Task: estimate the HSE06 result for the point defect Sr_{Si} in Si-I (with the pure elements as reservoirs) (remark: not converged with the cell's size; not checked against measurements).
Answer: formation energy with the Fermi level at midgap 3.57 eV, preferred defect charge q with the electron chemical potential at mid-gap 0.00 e, formation energy in the +1 charge state with the Fermi level at the valence band maximum 3.08 eV and formation energy in the 0 charge state with the Fermi level at the valence band maximum 3.57 eV

Q: What does r²SCAN give for an O atom (bonded to 1 In, 1 Ga and 1 Zn; 2.46 Å from the defect) at interstitial H (charge +1; as a hydroxyl; nearest metals Zn at 2.4 Å, Zn at 2.4 Å, Ga at 2.7 Å, In at 2.9 Å and Zn at 3.4 Å) in low-density a-InGaZnO4 model with ρ = 4.75 g·cm⁻³ (remark: not checked against measurements; a learned potential made the glass; without the cell's charged background, about 0.2 eV higher per unit of positive charge; with the core hole its sign may differ)?
A: The O 1s BE shift (initial state only) vs. mean O BE of the defect-free film is 0.44 eV and the defect-induced initial-state shift in the O 1s binding energy of the same atom is 0.27 eV.

Q: What does B3LYP-D4/C-PCM with no outer waters give for [Zr(C3H3O4)(OH)(H2O)5]²⁺(aq) (dodecahedral, singlet, ligand bound by 2 carboxyl O, protonated at carboxyl O; ligand, in any protonation state: malonate)?
A: The min. Zr–O bond length (ligand carboxyl O) is 2.092 Å, the greatest interatomic distance between zirconium and a carboxyl oxygen bonded to it is 2.337 Å, the Zr–OOH distance is 1.981 Å, the minimum Zr–O(H2O) bond distance is 2.268 Å and the maximum Zr–O(water) bond length is 2.326 Å.

Q: What does PBEsol + transition-state theory with r²SCAN vibrations give for Os2Al3 in I4/mmm (0.2 at.% excess Os) (remark: the same calculation in r2SCAN missed its lab check on diffusion in compounds; uses lower magnetic states in which it wasn't relaxed; a lower path may exist)?
A: The Arrhenius activation energy of the basal-plane mass-transport diffusion coefficient of Os (not the tracer coefficient) at 300 °C is 2.59 eV, the log10 D of Os (D in cm²/s, net transport, not tracer) at 100 °C, perpendicular to the c axis is -38.9, the log10 D of Os (D in cm²/s, net transport, not tracer) at 300 °C, perpendicular to the c axis is -26.7 and the log10 D of Os (D in cm²/s, net transport, not tracer) at 400 °C, perpendicular to the c axis is -23.4.

Task: estimate the B2GP-PLYP-D3(BJ)//ωB97X-D3(BJ) result for gaseous Ta(O)H (name: hydridooxotantalum) (remark: not checked against measurements; spin-contaminated).
Answer: vertical detachment energy (VDE) of the anion 1.23 eV

Q: What does r²SCAN+rVV10//rev-vdW-DF2 give for the reaction SiCl* + H* → HCl* + Si* on Co(0001) (remark: not checked against measurements)?
A: The reaction energy with each species adsorbed separately is 1.91 eV.

Task: estimate the transition-state theory on optB88-vdW//r²SCAN+rVV10 result for RuO4 adsorbed on a full inhibitor layer of 2,2,6,6-tetramethyl-3,5-heptanedione (enol) (bound by Hthd + OH* → C11H19O2* + H2O; 1.4 per nm²) on amorphous SiO2 with 4.1 OH per nm² (1.45 nm² cell) (remark: not checked against measurements; one patch of a glass that a learned potential made; the reference layer relaxed to a lower form; the slab has a lower form; with estimated vibrations).
Answer: activation energy for molecular desorption from the Arrhenius equation at 250 °C 0.43 eV, log10 k_des (k_des in s⁻¹) for desorption of the intact molecule at 150 °C 10.3, log10 k_des (k_des in s⁻¹) for desorption of the intact molecule at 250 °C 11.3 and log10 k_des (k_des in s⁻¹) for desorption of the intact molecule at 350 °C 11.9

Q: What does transition-state theory on ωB97M-V//r²SCAN+rVV10 give for the reaction N-H* + Hf(NMe2)4 → N-Hf(NMe2)3* + HNMe2 (Hf(NMe2)4 = tetrakis(dimethylamido)hafnium) at a full inhibitor layer of butanoic acid (bound by nPrCOOH + NH2* → C4H7O2* + NH3; 4.3 per nm²), less one molecule per cell, on amorphous Si3N4 with 4.3 NH2 and 4.3 NH per nm² (1.16 nm² cell, gas at 10 Pa) (remark: not checked against measurements; an unconfirmed saddle; its edge-sharing tetrahedra may be unusually reactive; one patch of a glass that a learned potential made; the separated products may be too high; the slab has a lower form; with estimated vibrations)?
A: The log₁₀ of the net reaction rate per surface site (s⁻¹) at 150 °C, side reactions ignored is -18.2, the log₁₀ of the net reaction rate per surface site (s⁻¹) at 250 °C, side reactions ignored is -16.0 and the log₁₀ of the net reaction rate per surface site (s⁻¹) at 350 °C, side reactions ignored is -14.5.

Q: What does optB88-vdW//rev-vdW-DF2 give for C2H2(ads) → CHC(ads) + H(ads) on RhAl(110) with mixed Al/Rh termination (remark: not checked against measurements)?
A: The reaction energy with each species adsorbed separately is 0.48 eV.

Q: What does RPA+rSE@PBEsol//r²SCAN+rVV10 give for HCl adsorbed on hydroxylated monoclinic HfO2(-111), with 2.3 terminal OH and 2.3 bridging OH per nm² (coverage 0.76 per nm², intact) (remark: not checked against measurements; at best metastable, as a reacted form is lower in r2SCAN+rVV10)?
A: The electronic adsorption energy ΔE_ads, exothermic negative is -0.59 eV.

Task: estimate the LAK on r²SCAN geometries result for an In atom (bonded to 6 O; 3.95 Å from the defect) at an O vacancy (charge 0; the missing O was bonded to 2 Ga and 1 Zn; nearest metals Zn at 1.5 Å, Ga at 1.6 Å, Ga at 2.3 Å, Ga at 2.5 Å and Ga at 3.4 Å) in amorphous indium gallium zinc oxide with an atomic ratio of In:Ga:Zn = 2:1:1 (remark: such values missed their lab check, which had only other elements; a learned potential made the glass).
Answer: ¹¹⁵In quadrupole coupling C_Q (eQV_zz/h) 298 MHz

Q: What does r²SCAN with HSE06 band edges give for the point defect Co_{C} in 4H-CSi in P63mc (on the 2a site with 4 Si neighbours at a mean 1.89 Å) (remark: less sure for a partly filled d or f shell; the host's gap may be too narrow; this method missed its lab check)?
A: The (2+/+) CTL above the VBM is 0.52 eV and the (2+/+) CTL below the CBM is 2.62 eV.

Task: estimate the r²SCAN result for an Ga atom dissolved interstitially in amorphous AlN (charge 0, mean over cells' lowest sites) (remark: not checked against measurements; a learned potential made the glass; charge or spin leaves the guest in some cells).
Answer: incorporation energy with respect to bulk Ga 2.00 eV and solution energy relative to an isolated Ga atom -0.84 eV

Task: estimate the DD-PBE0 result for interstitial H in amorphous In-Ga-Zn oxide (In:Ga:Zn = 1:3:6) (154-atom sample no. 1, Fermi level at the conduction band minimum, against ½H2) (remark: a learned potential made the glass; not checked against measurements).
Answer: minimum formation energy among the sites for charge +1 -0.46 eV, energy of formation at the most favourable site (charge -1, only the hydride included at -1) -0.64 eV and formation energy of the charge -1 defect at its most stable site as an OH group with two electrons trapped alongside -0.90 eV

Task: estimate the ωB97M-V/SMD//B3LYP-D4 result for the acidic hydrolysis of Si(NH2)3-OSiH3 (a SiON cluster model) at the Si-O bond by H3O⁺ in aqueous solution (3 further explicit waters, etchant at 1 mol/L, an alternative to the lowest path found, associative path) (remark: this method missed its lab check).
Answer: largest free energy barrier at 25 °C measured from the reactants or any preceding minimum 104.9 kJ/mol

Q: What does r²SCAN + SOC + Boltzmann transport with a constant mean free path give for orthorhombic Ge5Ir3La2 in Ibam (r2SCAN structure, axes c < a < b) (remark: the same calculation in r2SCAN missed its lab check)?
A: The weak-field ordinary Hall coefficient at 295 K with the magnetic field along the a axis is 1.04 ×10⁻¹⁰ m³/C, the ordinary low-field Hall coefficient RH for B ∥ b at 295 K (negative for electrons) is -2.62 ×10⁻¹⁰ m³/C, the low-field ordinary Hall coefficient RH at 295 K for B ∥ c is 15.8 ×10⁻¹⁰ m³/C and the orientationally averaged weak-field ordinary Hall coefficient at 295 K is 4.75 ×10⁻¹⁰ m³/C.

Task: estimate the HSE06 on r²SCAN geometries result for InGaZnO4 (R3m) with Sb on 11.1% of the Zn sites (1.4×10²¹ cm⁻³) (crystal with Ga and Zn in separate layers, periodic array of neutral dopants, at the undoped r2SCAN lattice, no spin-orbit coupling) (remark: not checked against measurements).
Answer: Fermi level position above the CBM (pristine host, same electron density, compensating jellium) 1.374 eV

Task: estimate the r²SCAN result for Ru37Ta37N26, amorphous phase (without spin, neighbours within 0.45 Å of the summed covalent radii) (remark: a learned potential made the glass).
Answer: mean number of Ru neighbours of N 1.02, mean number of Ta neighbours of N 4.00, mean number of N neighbours of Ru 0.72, average number of Ru neighbors around Ru 5.47, mean number of Ta neighbours of Ru 5.88 and mean number of N neighbours of Ta 2.80

Task: estimate the transition-state theory on r²SCAN+rVV10 result for the reaction Mg-O + H2O → Mg-OH + H-O of one molecule with one Mg-O bond in amorphous-phase CaMgSi2O6 (at one 1.91 Å bond picked as typical, with the attacked Mg bonded to 4 O, and the leaving O to 1 Si, 1 Mg and 1 Ca at angles of 98° and 142° to the bond) (remark: not checked against measurements; a learned potential made the glass; other bonds change too; may be several orders of magnitude too high; the search is unsure in glasses with a metal; includes the molecule's move from another atom, where it may react more easily; the attacked bond doesn't fully break; no tunnelling or back reaction).
Answer: log10 of the rate constant in s⁻¹ from the pre-reaction complex at 25 °C -5.5

Q: What does rev-vdW-DF2 give for N impurity at the coincidence-matched Ru(0001)/bilayer-graphene heterointerface (one solute atom per 0.82 nm², matched at 13:16 surface cells, rotated by 13.9°, graphene strained by -1% and -1%) (remark: the same calculation in r2SCAN missed its lab check; an idealized interface, with no sites tried inside the graphene)?
A: The Rice–Wang ΔW_sep per solute atom (solute on the graphene fracture surface, < 0 if embrittling) is 4.40 eV.

Task: estimate the ωB97X-D3(BJ) result for gaseous GeFI⁻ (doublet, anion of: fluoroiodogermylene).
Answer: zero-point vibrational energy 0.054 eV

Q: What does a collision-limit estimate on r²SCAN-D4//PBE0-D3(BJ) give for the gas-phase reaction Sb(OH)2 → Sb(OH) + OH (remark: not checked against measurements)?
A: The log10 of an upper bound on the high-pressure rate constant in s⁻¹ at 200 °C is -19.4, the log10 of an upper bound on the high-pressure rate constant in s⁻¹ at 300 °C is -13.1 and the log10 of an upper bound on the high-pressure rate constant in s⁻¹ at 400 °C is -8.7.

Q: What does ωB97M-V without VV10//ωB97X-D3(BJ) give for gaseous Ge(OH)(hfac) (name: (hexafluoroacetylacetonato)(hydroxo)germanium) (remark: not checked against measurements)?
A: The mean static electronic polarizability volume α′ is 16.0 Å³.

Q: What does scalar-relativistic CCSD(T) give for a pair of neutral Be and Zn atoms in vacuum (lowest electronic state found, relative to the separate atoms) (remark: not checked against measurements)?
A: The interaction potential at an internuclear distance of 0.8 Å is 56.13 eV, the interaction potential at an internuclear distance of 0.9 Å is 36.54 eV, the interaction potential at an internuclear distance of 1 Å is 25.01 eV, the interaction potential at an internuclear distance of 1.1 Å is 17.76 eV, the interaction potential at an internuclear distance of 1.2 Å is 12.76 eV and the interaction potential at an internuclear distance of 1.3 Å is 9.274 eV.

Task: estimate the PBEsol result for the Y_{La}–Va_{La} pair in A-type La2O3 (in the lowest form on its migration path) (remark: a rival form or path lies close; not checked against measurements).
Answer: relaxation volume in charge state -3 with the Fermi level at the valence band maximum 3.6 Å³ and relaxation volume in charge state -3 with the Fermi level at the conduction band minimum 2.6 Å³

Task: estimate the optB88-vdW//rev-vdW-DF2 result for N/Ti-terminated TiN(100) with adsorbed Ti(HI)NI2 (remark: the same calculation in rev-vdW-DF2 missed its lab check; a bond is so stretched that an adsorbate may be little more than its pieces).
Answer: E_f (vs. Ti(s), HI(g), NH3(g), H2(g)) -5.53 eV

Task: estimate the r²SCAN+rVV10 on rescaled rev-vdW-DF2 geometries result for As substituting for one Sc atom at a depth of 0.2 Å in Al/Sc-terminated Al3Sc(111) (As relaxes off the site) (remark: the same calculation in rev-vdW-DF2 missed its lab check on pure metals).
Answer: substitution energy of As for Sc (As referenced to gas-phase AsH3 minus 3/2 H2, Sc to solid Sc) 1.24 eV and segregation energy relative to the equivalent site 4.9 Å below the surface (negative if this site is favored) -1.44 eV

Q: What does harmonic transition-state theory on RPBE//rev-vdW-DF2 give for the reaction CH3CH* → CH3* + CH* on Ir(211)?
A: The log10 kf(200 °C) in s⁻¹ is 1.8, the log10 kf(300 °C) in s⁻¹ is 3.7, the log10 kf(400 °C) in s⁻¹ is 5.1 and the log₁₀(k_−1/s⁻¹), reverse step, per site with θ = 1 for each reacting adsorbate, T = 300 °C is 1.9.

Q: What does transition-state theory on r²SCAN+rVV10 give for the reaction Ru(dmbd)(CO)3 → C9H9O3Ru* + H* (by C-H scission; Ru(dmbd)(CO)3 = tricarbonyl(2,3-dimethylbutadiene)ruthenium) at a full inhibitor layer of acetic acid (bound by AcOH → C2H3O2* + ½ H2; 7.6 per nm²), less one molecule per cell, on bare Ru(0001) slab (1.57 nm² cell, gas at 10 Pa) (remark: not checked against measurements; a product has no bond to the surface, and might desorb; with estimated vibrations)?
A: The base-10 logarithm of the reverse rate coefficient in s⁻¹ at 250 °C is 3.2.

Q: What does r²SCAN+rVV10//rev-vdW-DF2 give for CH3C(CH2)CH3 on W(110) (remark: the same calculation in rev-vdW-DF2 missed its lab check)?
A: The adsorbate binding energy (negative = attractive) is -2.02 eV and the formation energy referenced to gas-phase CH4 and H2 is 1.68 eV.

Task: estimate the r²SCAN on HSE06 geometries result for the Va_{B}–Va_{N} pair in h-BN in P63/mmc (at the measured lattice, charge -1, spin 1/2, about C2v symmetry, nucleus: B with 3 N at 1.40 to 1.50 Å, 1.4 Å from the atom with the most spin, mean of 2 alike) (remark: in a test radical the isotropic part was over 25% off the all-electron value).
Answer: a_iso(¹¹B) 10.3 MHz and ¹¹B anisotropic hyperfine constant b (A∥ = a + 2b) 5.28 MHz

Task: estimate the r²SCAN+rVV10 result for HF-treated amorphous Al2O3 (bare before treatment, 7.2 HF/nm² adsorbed) (1.11 nm² cell) (remark: a rebuilt layer, which a real surface needn't reach; one patch of a glass that a learned potential made).
Answer: ΔE_vac vs. the unmodified surface (referenced to the potential deep in the slab) 0.54 eV